Relaxed structures from a DFT study of these cases:
- an O vacancy with added 2 F near the interface of amorphous La2O3 on amorphous SiO2
- an O vacancy near the interface of amorphous La2O3 on amorphous SiO2

They can include metastable forms and reference structures, such as a clean host or a free molecule. Learned potentials proposed many of the starting structures, and made any amorphous part.

A periodic cell (F2La36O123Si35), relaxed in r2SCAN:
196
Lattice="11 0 0 0 11 0 0 0 26.0342" pbc="T T T"
O 4.585 5.753 0.036
Si 1.357 3.879 0.055
La 4.874 10.44 0.066
O 5.735 8.092 0.251
O 0.926 8.171 0.356
La 1.32 0.86 0.466
O 7.392 10.836 0.565
O 9.958 0.416 0.81
La 8.7 2.971 0.778
O 2.722 3.326 0.818
O 0.107 3.285 0.894
La 10.312 6.404 0.932
O 2.988 10.44 1.089
La 2.792 6.986 1.394
O 6.101 3.212 1.516
O 8.752 4.947 2.202
La 7.24 8.94 2.393
O 5.365 10.522 2.43
O 0.887 6.069 2.615
O 9.508 8.257 2.59
O 8.598 2.004 2.846
La 6.422 5.258 2.778
O 1.307 0.959 2.932
O 4.059 5.657 2.944
La 10.052 0.026 3.289
La 2.658 3.753 3.31
La 6.371 1.46 3.439
O 2.705 8.257 3.38
La 3.096 10.571 3.488
O 6.383 7.458 3.963
O 4.106 2.24 4.131
La 0.171 7.548 4.248
La 9.569 3.858 4.284
O 7.891 10.267 4.296
O 6.945 3.971 4.535
O 0.978 3.586 4.898
O 0.376 9.841 4.893
La 3.999 7.112 4.952
O 10.078 1.592 5.06
O 3.559 4.909 5.671
O 10.058 5.71 5.66
O 6.292 1.309 5.812
La 1.202 1.451 5.846
O 3.023 10.652 5.942
La 7.429 8.563 5.97
La 5.284 3.399 6.13
O 1.812 7.333 6.101
La 8.474 0.966 6.549
La 1.394 5.092 6.742
O 5.261 8.144 6.816
La 1.264 9.396 7.087
O 9.167 8.025 7.405
O 8.752 3.144 7.496
La 4.836 10.564 7.607
O 10.589 0.152 7.709
O 7.359 10.211 7.677
O 1.481 2.791 7.754
La 8.814 5.712 7.836
O 6.303 5.005 8.048
O 4.945 2.041 8.269
O 10.901 5.26 8.625
O 2.746 10.144 8.638
La 4.88 6.744 8.902
O 2.883 5.479 8.965
La 9.289 9.655 9.138
La 10.515 2.79 9.19
La 7.003 2.942 9.184
La 3.14 2.978 9.412
O 5.046 9.033 9.774
O 8.778 1.361 9.939
O 8.62 4.404 10.088
F 8.34 7.383 10.229
La 1.058 6.063 10.433
O 0.233 8.602 10.441
O 1.1 3.683 10.755
La 2.844 9.961 10.844
O 2.642 1.276 10.98
O 5.852 6.49 11.146
F 3.038 7.386 11.274
O 8.513 9.927 11.415
O 6.481 2.469 11.495
La 6.437 8.78 11.549
O 4.102 3.831 11.595
La 8.023 5.428 11.963
La 8.474 1.176 12.171
O 4.952 10.551 12.345
Si 5.369 3.19 12.407
La 1.962 2.645 12.63
O 10.662 6.289 12.629
La 10.262 8.781 12.578
O 10.967 1.465 12.909
La 4.306 6.053 12.872
O 1.563 9.677 13.035
O 8.827 3.452 13.17
O 6.002 4.444 13.207
O 1.95 5.117 13.198
O 8.188 7.618 13.328
O 4.644 2.071 13.381
Si 4.798 0.458 13.649
Si 0.563 5.663 13.828
O 5.691 7.731 13.855
O 9.516 10.681 13.99
O 3.394 0.149 14.405
Si 10.592 0.807 14.361
Si 2.064 10.211 14.458
O 6.141 0.324 14.587
O 10.761 4.5 14.643
Si 7.144 7.759 14.565
Si 9.435 3.527 14.65
O 0.932 6.851 14.93
O 0.92 0.193 15.113
O 9.926 2.066 15.203
O 3.521 6.395 15.436
O 2.469 8.93 15.387
O 7.376 9.136 15.402
O 8.28 4.099 15.66
O 7.419 6.588 15.663
Si 2.207 7.392 15.76
Si 6.722 10.517 15.878
O 5.638 4.784 16.168
Si 7.247 5.143 16.336
Si 4.235 5.441 16.606
O 7.817 0.395 16.687
O 3.111 4.324 16.948
O 5.462 10.243 16.864
O 2.08 7.343 17.377
O 0.977 2.901 17.722
O 7.605 5.167 17.934
O 4.48 6.42 17.871
Si 8.292 1.157 18.023
O 9.902 1.344 18.096
O 7.57 2.599 18.162
Si 2.38 3.557 18.174
Si 3.334 7.445 18.419
Si 5.196 9.897 18.412
O 3.92 8.927 18.519
O 3.413 2.409 18.635
Si 10.759 2.558 18.742
O 9.765 3.837 18.9
Si 8.142 3.95 18.863
O 6.534 9.186 19.035
O 4.844 0.254 19.226
O 7.875 0.37 19.364
O 1.958 4.568 19.378
Si 3.774 1.32 19.773
O 2.873 6.959 19.862
Si 7.598 9.935 20.011
O 2.438 0.541 20.249
O 0.377 2.177 20.202
O 9.036 9.216 20.258
O 7.62 4.067 20.39
Si 2.51 5.544 20.542
O 4.413 2.163 21.006
Si 1.11 1.009 21.068
O 3.844 4.817 21.084
O 0.322 8.206 21.224
O 0.051 10.803 21.161
Si 10.255 9.416 21.334
O 6.799 10.141 21.395
O 1.488 5.932 21.747
Si 4.404 3.531 21.866
Si 7.46 3.809 21.973
Si 1.328 7.481 22.272
O 2.851 8.096 22.267
O 8.01 2.345 22.448
O 5.886 3.868 22.369
O 1.643 1.541 22.504
O 8.176 4.981 22.804
O 9.555 9.422 22.781
Si 6.295 10.082 22.897
O 4.746 9.675 23.124
O 3.507 3.323 23.201
Si 3.86 8.355 23.483
O 6.379 0.543 23.586
O 7.168 9.007 23.729
Si 2.456 2.175 23.763
O 4.884 7.164 23.838
O 0.815 7.751 23.777
Si 7.568 1.643 23.858
O 8.998 7.117 24.007
Si 8.75 8.692 23.95
Si 8.326 5.655 24.267
O 8.807 0.837 24.547
O 1.353 2.968 24.671
O 3.362 1.304 24.779
O 0.946 10.32 24.757
O 7.01 2.717 24.893
O 3.031 8.654 24.859
O 6.875 5.934 24.977
Si 1.322 8.806 24.974
O 9.226 4.879 25.31
Si 5.539 6.809 25.311
O 9.156 9.293 25.394
La 4.878 3.469 25.695
O 1.377 5.457 25.922
Si 8.828 10.831 25.871

A periodic cell (F2La36O123Si35), relaxed in r2SCAN:
196
Lattice="11 0 0 0 11 0 0 0 26.0342" pbc="T T T"
La 4.884 10.443 0.049
Si 1.316 3.894 0.085
O 5.705 8.088 0.253
O 0.915 8.201 0.325
La 1.3 0.854 0.46
O 7.373 10.838 0.557
O 9.938 0.427 0.811
La 8.673 2.985 0.77
O 2.695 3.375 0.845
O 0.076 3.276 0.925
La 10.279 6.472 0.906
O 3 10.455 1.069
La 2.761 7 1.372
O 6.05 3.272 1.558
O 8.738 5.009 2.161
O 5.369 10.561 2.43
La 7.232 9.006 2.466
O 0.815 6.082 2.603
O 9.524 8.405 2.613
O 8.576 2.034 2.839
La 6.446 5.318 2.826
O 1.238 0.889 2.9
O 4.089 5.755 2.921
La 10.03 0.037 3.286
La 2.752 3.813 3.329
O 2.629 8.29 3.336
La 6.321 1.536 3.455
La 3.118 10.618 3.455
O 6.408 7.501 4.021
O 3.982 2.109 4.077
La 9.72 3.947 4.14
La 0.238 7.634 4.243
O 7.878 10.324 4.363
O 6.962 3.988 4.552
O 1.047 3.624 4.877
La 4.01 7.255 4.941
O 10.106 1.706 5.023
O 0.36 9.916 5.049
O 3.652 4.987 5.616
O 10.032 5.78 5.599
La 1.18 1.44 5.801
O 6.191 1.372 5.817
O 3.259 10.257 5.882
O 1.829 7.352 6.047
La 7.458 8.533 6.078
La 5.377 3.558 6.254
La 8.409 1.062 6.423
La 1.524 5.087 6.751
O 5.335 8.11 6.871
La 1.518 9.431 7.146
O 1.526 2.771 7.648
O 8.69 3.117 7.603
O 7.417 10.325 7.612
La 4.944 10.678 7.568
O 10.59 0.402 7.732
La 8.855 5.636 7.752
O 8.937 7.956 7.8
O 6.346 5.053 7.982
O 5.121 2.121 8.313
O 10.968 5.165 8.584
O 2.823 10.923 8.599
O 3.006 5.169 8.932
La 4.806 6.772 8.892
F 2.381 7.917 8.889
La 10.574 2.675 9.074
La 9.348 9.916 9.143
La 7.026 3.07 9.33
La 3.114 2.565 9.393
O 4.965 9.089 9.757
O 8.838 1.396 10.051
O 8.543 4.692 10.15
La 1.272 5.849 10.339
O 0.189 9.045 10.492
O 1.128 3.544 10.716
La 2.705 9.889 10.707
O 5.991 6.555 11.144
O 2.625 1.155 11.183
F 3.116 7.317 11.357
O 8.427 9.822 11.36
O 6.481 2.333 11.578
O 4.133 3.75 11.563
La 6.289 8.857 11.602
La 8.474 1.113 12.237
La 8.065 5.395 12.16
Si 5.356 3.111 12.426
O 4.817 10.512 12.401
O 10.669 6.298 12.59
La 10.312 8.822 12.583
La 1.948 2.608 12.676
La 4.356 5.999 12.875
O 10.969 1.394 12.974
O 1.966 5.117 13.115
O 1.609 9.636 13.052
O 8.829 3.36 13.22
O 6.017 4.375 13.203
O 8.191 7.648 13.319
O 4.604 2.052 13.443
Si 4.735 0.433 13.696
Si 0.583 5.653 13.765
O 5.695 7.689 13.893
O 9.481 10.649 14.04
Si 10.593 0.744 14.422
O 3.369 0.146 14.521
Si 2.078 10.154 14.489
O 6.13 0.277 14.567
O 10.802 4.455 14.569
Si 7.16 7.756 14.571
Si 9.486 3.474 14.68
O 0.954 6.802 14.903
O 0.888 0.069 15.169
O 9.979 2.032 15.268
O 3.536 6.316 15.417
O 2.515 8.861 15.387
O 7.365 9.114 15.443
O 7.478 6.554 15.63
O 8.346 4.09 15.683
Si 2.23 7.326 15.741
Si 6.722 10.514 15.881
O 5.685 4.762 16.162
Si 7.291 5.13 16.34
Si 4.269 5.394 16.602
O 7.826 0.417 16.655
O 5.474 10.278 16.89
O 3.16 4.267 16.958
O 2.094 7.268 17.358
O 0.98 2.888 17.72
O 7.631 5.173 17.939
O 4.506 6.394 17.852
Si 8.289 1.159 18.008
O 9.899 1.335 18.112
O 7.576 2.606 18.157
Si 2.389 3.53 18.18
Si 3.349 7.412 18.393
Si 5.185 9.883 18.421
O 3.915 8.902 18.47
O 3.396 2.371 18.668
Si 10.764 2.551 18.747
O 9.774 3.832 18.909
Si 8.152 3.95 18.87
O 6.514 9.16 19.052
O 4.818 0.215 19.269
O 7.841 0.357 19.328
O 1.96 4.564 19.361
Si 3.755 1.289 19.812
O 2.898 6.945 19.846
Si 7.588 9.93 20.001
O 0.385 2.177 20.206
O 9.032 9.225 20.24
O 2.421 0.514 20.294
O 7.618 4.067 20.393
Si 2.511 5.537 20.527
O 4.395 2.141 21.038
Si 1.093 1.011 21.095
O 3.835 4.801 21.076
O 0.317 8.22 21.2
O 0.019 10.819 21.188
Si 10.24 9.419 21.329
O 6.815 10.161 21.395
O 1.481 5.941 21.722
Si 4.386 3.523 21.877
Si 7.445 3.82 21.976
Si 1.324 7.49 22.245
O 2.845 8.105 22.237
O 5.87 3.865 22.369
O 1.617 1.564 22.525
O 8.002 2.364 22.464
O 8.146 5.003 22.805
O 9.53 9.399 22.768
Si 6.283 10.104 22.886
O 4.73 9.702 23.085
O 3.481 3.346 23.212
Si 3.855 8.376 23.451
O 6.357 0.564 23.579
O 0.808 7.761 23.75
O 7.145 9.038 23.74
Si 2.433 2.2 23.782
O 4.896 7.2 23.805
Si 7.546 1.657 23.867
O 8.956 7.126 24.036
Si 8.723 8.701 23.954
Si 8.289 5.658 24.278
O 8.787 0.849 24.55
O 1.33 2.982 24.7
O 0.938 10.339 24.721
O 3.349 1.333 24.793
O 3.023 8.67 24.825
O 6.979 2.719 24.911
Si 1.315 8.825 24.939
O 6.834 5.918 24.988
O 9.203 4.883 25.309
Si 5.504 6.821 25.293
O 9.153 9.306 25.388
La 4.846 3.497 25.714
O 1.307 5.471 25.931
Si 8.812 10.838 25.871
O 4.5 5.776 25.999

A periodic cell (F2La36O123Si35, charge +2), relaxed in r2SCAN:
196
Lattice="11 0 0 0 11 0 0 0 26.0342" pbc="T T T"
Si 1.43 3.864 0.03
La 4.842 10.488 0.014
O 4.683 5.782 0.175
O 5.764 8.144 0.266
La 1.318 0.845 0.442
O 0.894 8.113 0.365
O 7.379 10.915 0.575
La 8.681 2.974 0.737
O 9.941 0.481 0.82
O 2.751 3.273 0.826
La 10.437 6.201 0.795
O 0.114 3.449 0.882
O 2.975 10.423 1.109
La 2.837 7.066 1.394
O 6.114 3.24 1.49
O 8.763 4.998 2.166
La 7.196 9.036 2.356
O 5.354 10.588 2.437
O 0.942 6.079 2.584
La 6.39 5.316 2.687
O 9.488 8.61 2.849
O 1.306 1.026 2.915
O 8.602 2.086 2.862
O 4.041 5.685 2.988
La 10.05 0.082 3.287
La 2.6 3.808 3.287
La 6.344 1.543 3.393
O 2.71 8.313 3.394
La 3.081 10.638 3.484
O 6.385 7.515 3.911
O 4.06 2.269 4.15
La 0.212 7.619 4.168
La 9.491 3.918 4.277
O 7.836 10.391 4.371
O 6.897 4.012 4.48
O 0.917 3.687 4.905
La 4.026 7.157 4.95
O 0.489 9.97 4.874
O 10.044 1.659 5.08
O 9.93 5.851 5.623
O 3.554 4.961 5.726
O 6.279 1.352 5.804
La 1.192 1.506 5.845
La 7.547 8.557 5.877
O 1.794 7.371 6.047
O 2.978 10.725 6.042
La 5.274 3.462 6.124
La 8.457 1.019 6.545
La 1.391 5.154 6.758
O 5.344 8.182 6.776
La 1.17 9.353 7.096
O 9.529 8.22 7.207
O 8.732 3.226 7.512
O 7.39 10.19 7.588
La 4.862 10.52 7.581
O 10.619 0.283 7.708
O 1.494 2.848 7.741
La 8.775 5.785 7.893
O 6.261 5.006 8.01
O 4.971 2.048 8.264
O 10.867 5.299 8.611
O 2.802 9.715 8.619
La 4.934 6.787 8.888
O 2.893 5.529 8.959
La 9.269 9.694 9.14
La 10.527 2.804 9.154
La 6.992 2.985 9.208
La 3.17 3.057 9.383
F 7.793 7.619 9.452
O 5.039 9.162 9.755
O 8.772 1.365 9.927
O 8.555 4.554 10.097
La 1.053 6.081 10.45
O 0.027 8.484 10.435
O 1.094 3.691 10.716
O 2.62 1.274 10.867
La 2.892 10.002 10.889
O 5.843 6.511 11.16
F 3.024 7.436 11.294
O 8.5 9.861 11.392
O 6.511 2.509 11.521
O 4.101 3.822 11.588
La 6.423 8.774 11.551
La 7.986 5.334 12.1
La 8.472 1.145 12.179
O 4.949 10.551 12.339
Si 5.357 3.185 12.42
La 1.95 2.642 12.588
O 10.617 6.258 12.642
La 10.253 8.751 12.634
O 10.983 1.443 12.915
La 4.271 6.063 12.889
O 1.572 9.66 12.994
O 1.922 5.106 13.149
O 8.833 3.382 13.187
O 5.969 4.439 13.238
O 8.141 7.601 13.271
O 4.63 2.051 13.365
Si 4.796 0.443 13.662
Si 0.546 5.634 13.825
O 5.664 7.74 13.841
O 9.495 10.677 13.957
O 3.375 0.132 14.38
Si 10.595 0.776 14.363
Si 2.064 10.169 14.439
Si 7.12 7.747 14.547
O 6.138 0.305 14.588
O 10.768 4.452 14.632
Si 9.445 3.479 14.675
O 0.924 6.822 14.917
O 0.898 0.112 15.104
O 9.939 2.022 15.221
O 2.485 8.879 15.334
O 3.51 6.349 15.426
O 7.385 9.12 15.372
O 8.274 4.073 15.642
O 7.417 6.546 15.601
Si 2.204 7.354 15.755
Si 6.719 10.49 15.885
O 5.635 4.762 16.166
Si 7.241 5.119 16.326
Si 4.226 5.403 16.612
O 7.806 0.364 16.703
O 5.451 10.192 16.847
O 3.101 4.288 16.942
O 2.074 7.329 17.366
O 0.963 2.872 17.718
O 7.617 5.153 17.913
O 4.464 6.391 17.867
Si 8.279 1.132 18.042
O 9.889 1.317 18.107
O 7.562 2.58 18.161
Si 2.367 3.527 18.172
Si 3.323 7.421 18.42
Si 5.191 9.866 18.406
O 3.914 8.9 18.521
O 3.401 2.382 18.637
Si 10.751 2.532 18.747
O 9.758 3.812 18.908
Si 8.138 3.935 18.854
O 6.536 9.162 19.018
O 4.844 0.231 19.208
O 7.862 0.349 19.387
O 1.945 4.545 19.37
Si 3.772 1.291 19.765
O 2.855 6.937 19.863
Si 7.585 9.904 20.016
O 0.382 2.153 20.203
O 2.442 0.507 20.252
O 9.021 9.192 20.29
O 7.595 4.074 20.373
Si 2.493 5.517 20.536
O 4.414 2.133 21.003
Si 1.11 0.978 21.059
O 3.823 4.788 21.089
O 0.324 8.191 21.243
O 0.043 10.783 21.169
Si 10.251 9.396 21.349
O 6.756 10.082 21.392
O 1.482 5.908 21.753
Si 4.398 3.503 21.854
Si 7.443 3.834 21.954
Si 1.331 7.453 22.276
O 2.859 8.064 22.3
O 5.872 3.86 22.374
O 1.645 1.5 22.506
O 8.014 2.383 22.453
O 8.131 5.043 22.768
O 9.572 9.405 22.812
Si 6.3 10.043 22.905
O 3.52 3.281 23.21
O 4.755 9.645 23.207
Si 3.854 8.32 23.524
O 6.408 0.515 23.575
Si 2.469 2.127 23.748
O 7.178 8.968 23.735
Si 7.564 1.651 23.837
O 0.814 7.714 23.79
O 4.865 7.122 23.907
Si 8.762 8.692 23.984
O 9.035 7.117 24.106
Si 8.324 5.657 24.246
O 8.816 0.882 24.553
O 1.374 2.914 24.686
O 3.367 1.25 24.776
O 0.922 10.282 24.799
O 6.978 2.702 24.887
O 3.014 8.628 24.899
O 6.9 5.937 25.014
Si 1.302 8.764 24.985
O 9.229 4.8 25.229
Si 5.579 6.83 25.36
O 9.128 9.332 25.427
La 4.89 3.515 25.641
O 1.533 5.439 25.858
Si 8.817 10.877 25.872

A periodic cell (F2La36O123Si35), relaxed in r2SCAN:
196
Lattice="11 0 0 0 11 0 0 0 26.0342" pbc="T T T"
La 4.893 10.434 0.041
Si 1.332 3.878 0.07
O 5.711 8.082 0.269
O 0.902 8.194 0.323
La 1.314 0.834 0.454
O 7.387 10.816 0.573
O 9.949 0.426 0.81
La 8.698 2.977 0.775
O 2.705 3.335 0.825
O 0.092 3.261 0.912
La 10.292 6.451 0.922
O 3 10.401 1.055
La 2.77 7.046 1.367
O 5.997 3.263 1.558
O 8.741 4.968 2.171
O 5.359 10.556 2.417
La 7.224 8.989 2.473
O 0.849 6.09 2.603
O 9.522 8.332 2.619
O 8.538 2.005 2.847
La 6.414 5.332 2.783
O 1.228 0.826 2.893
O 4.074 5.784 2.906
La 10.014 0.005 3.272
La 2.723 3.877 3.287
La 6.282 1.562 3.408
O 2.595 8.28 3.377
La 3.133 10.575 3.444
O 6.357 7.495 4.01
O 3.854 2.123 4.154
La 9.634 3.907 4.184
La 0.2 7.574 4.265
O 7.883 10.257 4.366
O 6.859 3.996 4.505
O 0.992 3.652 4.796
O 10.124 1.66 5.006
La 3.962 7.223 4.974
O 0.284 9.876 5.044
La 1.282 1.492 5.62
O 3.576 4.969 5.559
O 9.968 5.778 5.58
O 6.217 1.387 5.724
O 3.159 10.299 5.876
La 7.416 8.45 6.069
La 5.274 3.474 6.205
O 1.777 7.378 6.204
La 8.384 0.959 6.367
La 1.474 5.043 6.763
O 5.278 8.053 6.863
La 1.335 9.524 7.096
O 1.516 2.67 7.566
O 8.672 3.027 7.552
O 7.349 10.25 7.575
La 4.86 10.538 7.622
O 10.5 0.283 7.768
La 8.791 5.546 7.762
O 8.859 7.869 7.809
O 6.269 4.961 7.937
O 5.062 2.01 8.277
O 10.887 4.979 8.551
O 2.696 10.836 8.6
O 2.877 5.17 8.777
La 4.793 6.611 8.888
La 10.519 2.478 8.993
La 9.249 9.811 9.142
La 6.983 2.989 9.285
La 3.068 2.432 9.361
O 4.845 9.084 9.668
O 8.691 1.344 10.053
O 8.452 4.705 10.09
O 0.232 8.938 10.33
La 1.082 5.577 10.393
O 1.107 3.327 10.653
F 2.912 7.09 10.742
La 2.556 9.798 10.716
O 5.897 6.558 11.038
O 2.776 1.046 11.224
O 8.431 9.753 11.355
O 4.01 3.802 11.495
O 6.526 2.757 11.597
La 6.204 8.87 11.57
La 7.886 5.33 12.128
La 8.272 1.073 12.259
Si 5.263 3.335 12.416
F 3.948 8.684 12.416
O 5.846 0.044 12.474
O 10.648 6.271 12.533
La 10.243 8.771 12.554
La 1.999 2.52 12.683
O 10.895 1.519 12.835
La 4.168 6.257 12.776
O 1.452 9.66 12.963
O 1.889 5.067 13.072
O 8.725 3.367 13.248
O 5.78 4.627 13.241
O 8.244 7.567 13.35
O 4.632 2.217 13.461
Si 5.015 0.64 13.703
Si 0.534 5.654 13.744
O 5.76 7.573 13.892
O 9.619 10.646 14.004
O 3.57 10.993 14.07
Si 10.655 0.836 14.289
Si 2.155 10.212 14.287
O 10.726 4.516 14.585
Si 7.193 7.747 14.576
Si 9.433 3.501 14.678
O 0.957 6.854 14.825
O 1.124 0.355 14.912
O 6.074 0.602 14.948
O 9.989 2.053 15.211
O 2.478 8.957 15.282
O 7.317 9.23 15.255
O 3.504 6.392 15.392
O 8.316 4.132 15.702
Si 2.209 7.423 15.683
O 7.526 6.665 15.764
Si 6.712 10.528 15.975
O 5.687 4.857 16.189
Si 7.295 5.197 16.381
Si 4.252 5.473 16.572
O 7.873 0.274 16.822
O 3.152 4.332 16.944
O 5.483 10.11 16.945
O 2.067 7.419 17.302
O 0.995 2.898 17.711
O 4.449 6.476 17.83
O 7.629 5.166 17.984
Si 8.331 1.13 18.097
O 9.939 1.325 18.143
Si 2.413 3.537 18.148
O 7.609 2.578 18.178
Si 3.287 7.471 18.387
Si 5.195 9.859 18.499
O 3.428 2.362 18.589
O 3.888 8.934 18.618
Si 10.792 2.56 18.753
O 9.791 3.832 18.919
Si 8.167 3.934 18.885
O 6.535 9.171 19.137
O 4.87 0.249 19.27
O 1.992 4.508 19.385
O 7.903 0.389 19.462
Si 3.78 1.319 19.771
O 2.78 6.941 19.801
Si 7.616 9.941 20.072
O 0.411 2.185 20.214
O 2.452 0.535 20.264
O 9.048 9.205 20.282
O 7.635 4.039 20.412
Si 2.5 5.532 20.522
O 4.39 2.207 20.988
Si 1.123 1.007 21.079
O 3.86 4.872 21.091
O 0.339 8.21 21.214
O 0.056 10.807 21.18
Si 10.269 9.414 21.35
O 6.837 10.166 21.461
O 1.474 5.912 21.73
Si 4.388 3.564 21.862
Si 7.448 3.803 21.991
O 2.869 8.057 22.246
Si 1.336 7.462 22.251
O 5.872 3.87 22.384
O 1.644 1.539 22.518
O 7.984 2.34 22.483
O 8.156 4.98 22.824
O 9.562 9.401 22.795
Si 6.29 10.09 22.939
O 4.739 9.673 23.127
O 3.478 3.354 23.19
Si 3.867 8.337 23.467
O 6.342 0.549 23.64
Si 2.446 2.195 23.767
O 4.917 7.17 23.824
O 0.817 7.739 23.753
O 7.166 9.027 23.782
Si 7.544 1.642 23.891
O 8.975 7.114 24.036
Si 8.749 8.691 23.97
Si 8.309 5.647 24.289
O 8.788 0.827 24.556
O 1.336 2.975 24.681
O 0.961 10.323 24.714
O 3.366 1.336 24.782
O 3.026 8.626 24.838
O 6.999 2.713 24.937
Si 1.319 8.806 24.937
O 6.861 5.914 25.018
O 9.226 4.872 25.317
Si 5.524 6.808 25.314
O 9.178 9.29 25.408
La 4.845 3.49 25.682
O 1.339 5.458 25.942
Si 8.822 10.822 25.88
O 4.524 5.767 26.03

A periodic cell (F2La36O123Si35), relaxed in r2SCAN:
196
Lattice="11 0 0 0 11 0 0 0 26.0342" pbc="T T T"
O 4.571 5.769 0.031
Si 1.352 3.895 0.057
La 4.863 10.451 0.066
O 5.736 8.101 0.251
O 0.92 8.186 0.356
La 1.314 0.874 0.458
O 7.384 10.853 0.561
O 9.952 0.432 0.802
La 8.692 2.985 0.766
O 2.718 3.343 0.818
O 0.102 3.298 0.893
La 10.305 6.424 0.934
O 2.978 10.452 1.086
La 2.784 7.002 1.401
O 6.103 3.227 1.508
O 8.743 4.966 2.19
La 7.23 8.953 2.385
O 5.358 10.532 2.425
O 0.862 6.092 2.632
O 9.501 8.281 2.6
O 8.596 2.016 2.832
La 6.42 5.264 2.786
O 1.298 0.985 2.912
O 4.059 5.673 2.942
La 10.05 0.049 3.281
La 2.657 3.764 3.31
La 6.363 1.472 3.427
O 2.722 8.275 3.375
La 3.075 10.592 3.489
O 6.398 7.468 3.96
O 4.112 2.258 4.105
La 9.588 3.876 4.254
La 0.14 7.567 4.269
O 7.889 10.28 4.297
O 6.958 3.958 4.531
O 0.983 3.594 4.908
La 4.009 7.138 4.949
O 0.408 9.884 4.874
O 10.063 1.614 5.054
O 10.044 5.713 5.649
O 3.57 4.928 5.664
O 6.256 1.302 5.804
La 1.187 1.454 5.87
O 3.023 10.683 5.943
La 7.484 8.584 5.951
La 5.289 3.415 6.129
O 1.818 7.35 6.089
La 8.447 1.021 6.534
La 1.417 5.107 6.737
O 5.283 8.183 6.802
La 1.202 9.385 7.077
O 9.42 8.163 7.227
O 8.754 3.185 7.535
O 7.381 10.222 7.632
La 4.817 10.58 7.562
O 10.594 0.281 7.715
O 1.521 2.817 7.758
La 8.846 5.796 7.819
O 6.317 5.021 7.981
O 4.984 2.076 8.284
O 10.903 5.26 8.603
O 2.696 10.131 8.629
La 4.977 6.774 8.874
O 2.926 5.506 8.98
La 9.268 9.671 9.082
La 10.536 2.773 9.151
La 7.019 3.03 9.207
La 3.173 3.031 9.414
F 7.762 7.618 9.505
O 5.001 9.075 9.777
O 8.766 1.406 9.973
O 8.589 4.57 10.109
La 1.054 6.06 10.43
O 0.031 8.402 10.414
O 1.102 3.668 10.741
La 2.956 10.007 10.824
O 2.704 1.303 10.976
O 5.859 6.462 11.179
F 2.997 7.436 11.314
O 8.532 9.864 11.383
O 6.522 2.576 11.534
La 6.45 8.758 11.5
O 4.099 3.847 11.639
La 7.99 5.332 12.082
La 8.445 1.129 12.172
O 5.076 10.607 12.3
Si 5.367 3.219 12.454
La 1.954 2.638 12.615
La 10.272 8.746 12.584
O 10.629 6.251 12.655
O 10.951 1.447 12.887
La 4.274 6.078 12.867
O 1.58 9.657 12.97
O 8.822 3.382 13.208
O 1.933 5.098 13.198
O 5.969 4.464 13.292
O 8.165 7.606 13.284
O 4.671 2.068 13.404
Si 4.853 0.455 13.634
Si 0.548 5.633 13.84
O 5.676 7.752 13.849
O 9.526 10.652 13.987
O 3.438 0.084 14.336
Si 10.607 0.779 14.34
Si 2.088 10.177 14.396
Si 7.134 7.751 14.54
O 6.177 0.315 14.595
Si 9.447 3.476 14.682
O 10.759 4.463 14.661
O 0.922 6.821 14.941
O 0.96 0.172 15.057
O 9.96 2.021 15.222
O 2.473 8.897 15.332
O 3.521 6.374 15.434
O 7.39 9.108 15.405
O 7.428 6.545 15.601
O 8.284 4.059 15.676
Si 2.207 7.372 15.75
Si 6.743 10.495 15.884
O 5.643 4.767 16.192
Si 7.252 5.124 16.328
Si 4.238 5.429 16.61
O 7.834 0.372 16.702
O 5.473 10.23 16.86
O 3.11 4.318 16.953
O 2.083 7.355 17.367
O 0.978 2.892 17.723
O 7.623 5.172 17.923
O 4.478 6.42 17.867
Si 8.296 1.153 18.032
O 9.905 1.336 18.111
O 7.577 2.6 18.157
Si 2.378 3.553 18.178
Si 3.334 7.447 18.413
Si 5.2 9.895 18.411
O 3.923 8.927 18.517
O 3.411 2.405 18.639
Si 10.763 2.555 18.748
O 9.772 3.836 18.9
Si 8.149 3.953 18.857
O 6.539 9.186 19.035
O 4.845 0.254 19.22
O 7.867 0.379 19.377
O 1.95 4.567 19.377
Si 3.776 1.318 19.776
O 2.865 6.96 19.854
Si 7.597 9.938 20.016
O 0.384 2.179 20.207
O 2.442 0.539 20.258
O 9.037 9.225 20.258
O 7.623 4.077 20.382
Si 2.505 5.546 20.538
O 4.418 2.164 21.005
Si 1.114 1.011 21.075
O 3.842 4.82 21.075
O 0.318 8.209 21.226
O 0.054 10.807 21.168
Si 10.253 9.421 21.338
O 6.792 10.136 21.396
O 1.486 5.936 21.746
Si 4.405 3.537 21.86
Si 7.461 3.822 21.965
Si 1.326 7.484 22.273
O 2.848 8.1 22.265
O 8.011 2.358 22.441
O 5.886 3.88 22.358
O 1.645 1.549 22.509
O 8.173 4.996 22.798
O 9.547 9.43 22.781
Si 6.287 10.093 22.898
O 4.737 9.689 23.124
O 3.509 3.334 23.196
Si 3.856 8.364 23.482
O 6.371 0.56 23.572
O 7.159 9.027 23.738
Si 7.562 1.656 23.849
Si 2.456 2.191 23.764
O 4.886 7.178 23.835
O 0.813 7.754 23.778
O 8.984 7.13 24.009
Si 8.741 8.705 23.953
Si 8.318 5.665 24.266
O 8.798 0.847 24.54
O 1.354 2.99 24.669
O 0.943 10.328 24.748
O 3.361 1.321 24.782
O 7.005 2.731 24.883
O 3.027 8.661 24.858
O 6.865 5.935 24.976
Si 1.317 8.815 24.972
O 9.224 4.891 25.305
Si 5.534 6.819 25.31
O 9.151 9.305 25.396
La 4.874 3.487 25.694
O 1.368 5.474 25.932
Si 8.82 10.845 25.867
